HSE06 hybrid DFT run on monoclinic HfO2 (space group P2_1/c), Sn-for-Hf substitution paired with a Sn-for-Hf substitution (Sn_Hf–Sn_Hf), charge +1, spin 1/2, about C1 symmetry, nucleus: Sn with 7 O at 2.03 to 2.36 Å, part of the defect, 2.17 Å from the atom with the most spin finished: Voronoi atomic spin population ρ = -0.006 electrons, N_s↑ − N_s↓ in the atom's PAW sphere = -0.003 electrons, atomic p spin population ρ_p (PAW sphere) = -0.006 electrons, atomic d spin population ρ_d (PAW sphere) = -0.002 electrons, f-electron spin density integrated over the atomic PAW sphere = 0.001 electrons
r2SCAN on HSE06 geometries run on diamond (C), substitutional Re (Re_C), charge 0, spin 1/2, about D2d symmetry, nucleus: Re with 12 C at 1.85 to 2.60 Å, part of the defect and with the most spin finished: Voronoi atomic spin population ρ = 0.704 electrons
PBEsol on HSE06 geometries run on zinc-blende GaAs (space group F-43m), Si on As's site next to a vacancy of As, charge +1, spin 1/2, about Cs symmetry, nucleus: Ga with 4 As at 2.45 to 2.47 Å, 4.02 Å from the atom with the most spin, mean of 2 alike (remark: this charge is never the stable one) finished: Voronoi atomic spin population ρ = 0.015 electrons
r2SCAN on HSE06 geometries run on 3C-SiC (space group F-43m), B-for-C substitution paired with a missing C atom (B_C–v_C), 3C polytype, charge 0, spin 1/2, about Cs symmetry, nucleus: Si with 2 C at 1.86 to 1.87 Å and 1 B at 1.92 Å, 3.0 Å from the atom with the most spin finished: Voronoi atomic spin population ρ = 0.136 electrons
HSE06 hybrid DFT run on rutile TiO2 (space group P42/mnm), Ru on Ti's site, charge +3, spin 1/2, about Cs symmetry, nucleus: Ru with 6 O at 1.74 to 2.13 Å, part of the defect and with the most spin finished: Voronoi atomic spin population ρ = 0.748 electrons, N_s↑ − N_s↓ in the atom's PAW sphere = 0.003 electrons, atomic p spin population ρ_p (PAW sphere) = 0.002 electrons, atomic d spin population ρ_d (PAW sphere) = 0.749 electrons
HSE06 hybrid DFT run on Si, substitutional Bi paired with substitutional C (Bi_Si–C_Si), charge 0, spin 1/2, about C3v symmetry, nucleus: Bi with 1 C at 2.60 Å and 3 Si at 2.65 Å, part of the defect, 2.6 Å from the atom with the most spin finished: Voronoi atomic spin population ρ = 0.077 electrons, N_s↑ − N_s↓ in the atom's PAW sphere = 0.061 electrons, atomic p spin population ρ_p (PAW sphere) = -0.006 electrons, atomic d spin population ρ_d (PAW sphere) = 0.005 electrons
HSE06 hybrid DFT run on GaP, Ti-for-Ga substitution (Ti_Ga), charge 0, spin 1/2, about D2 symmetry, nucleus: P with 3 Ga at 2.35 to 2.37 Å and 1 Ti at 2.42 Å, 2.42 Å from the atom with the most spin, mean of 4 alike finished: Voronoi atomic spin population ρ = -0.004 electrons, N_s↑ − N_s↓ in the atom's PAW sphere = -0.003 electrons, atomic p spin population ρ_p (PAW sphere) = -0.017 electrons, atomic d spin population ρ_d (PAW sphere) = 0.005 electrons
r2SCAN on HSE06 geometries run on sinoite (Si2N2O), F-for-O substitution paired with a N antisite on the O site (F_O–N_O), charge +1, spin 1/2, about Cs symmetry, nucleus: Si with 4 N at 1.70 to 1.74 Å, 1.7 Å from the atom with the most spin, mean of 2 alike finished: Voronoi atomic spin population ρ = -0.002 electrons
DD-PBE0 on HSE06 geometries run on zinc-blende Si0.5Ge0.5, Hg-for-Si substitution (Hg_Si), an ordered alloy, charge 0, spin 1, about C3v symmetry, nucleus: Ge with 3 Si at 2.37 Å and 1 Hg at 2.49 Å, 4.23 Å from the atom with the most spin (remark: the ground state is unsure) finished: Voronoi atomic spin population ρ = 0.012 electrons
DD-PBE0 on HSE06 geometries run on diamond-cubic Ge (space group Fd-3m), Co on Ge's site, at the measured lattice, charge -2, spin 3/2, about Td symmetry, nucleus: Ge with 4 Ge at 2.44 to 2.45 Å, 6.18 Å from the atom with the most spin, mean of 12 alike finished: Voronoi atomic spin population ρ = 0.017 electrons
DD-PBE0 on HSE06 geometries run on HfSiO4 (space group I41/amd), P on Si's site next to Y on Hf's site, charge -1, spin 1/2, about C1 symmetry, nucleus: P with 4 O at 1.58 to 1.68 Å, part of the defect and with the most spin (remark: this charge is never the stable one) finished: Voronoi atomic spin population ρ = 0.486 electrons
PBEsol on HSE06 geometries run on A-La2O3, Ge-for-La substitution paired with an Y-for-La substitution (Ge_La–Y_La), charge 0, spin 1/2, about Cs symmetry, nucleus: La with 7 O at 2.34 to 2.70 Å, 3.45 Å from the atom with the most spin, mean of 2 alike (remark: this charge is never the stable one) finished: Voronoi atomic spin population ρ = 0.008 electrons
HSE06 hybrid DFT run on alpha-quartz SiO2 (space group P3_221), C-for-Si substitution paired with a S-for-O substitution (C_Si–S_O), charge -1, spin 1/2, about C1 symmetry, nucleus: Si with 4 O at 1.60 to 1.62 Å, 2.71 Å from the atom with the most spin (remark: a lower, rearranged state exists) finished: Voronoi atomic spin population ρ = 0.006 electrons, N_s↑ − N_s↓ in the atom's PAW sphere = 0.001 electrons, atomic p spin population ρ_p (PAW sphere) = 0.003 electrons, atomic d spin population ρ_d (PAW sphere) = 0.002 electrons
DD-PBE0 on HSE06 geometries run on zinc-blende InP (space group F-43m), O on P's site next to interstitial H, charge +1, spin 1/2, about C3v symmetry, nucleus: P with 4 In at 2.55 to 2.59 Å, 4.11 Å from the atom with the most spin, mean of 6 alike (remark: this charge is never the stable one) finished: Voronoi atomic spin population ρ = 0.010 electrons
PBEsol on HSE06 geometries run on m-ZrO2, F-for-O substitution paired with an Y-for-Zr substitution (F_O–Y_Zr), charge -1, spin 1/2, on the O site with 3 Zr at a mean 2.09 Å, about C1 symmetry, nucleus: Zr with 7 O at 2.06 to 2.25 Å, 3.4 Å from the atom with the most spin finished: Voronoi atomic spin population ρ = 0.044 electrons
HSE06 hybrid DFT run on tetragonal rutile SnO2, Zn-for-Sn substitution (Zn_Sn), charge +2, spin 2, about C2v symmetry, nucleus: Sn with 6 O at 2.02 to 2.19 Å, 3.72 Å from the atom with the most spin, mean of 4 alike (remark: a lower, rearranged state exists) finished: Voronoi atomic spin population ρ = -0.007 electrons, N_s↑ − N_s↓ in the atom's PAW sphere = -0.003 electrons, atomic p spin population ρ_p (PAW sphere) = -0.006 electrons, atomic d spin population ρ_d (PAW sphere) = -0.003 electrons, f-electron spin density integrated over the atomic PAW sphere = 0.001 electrons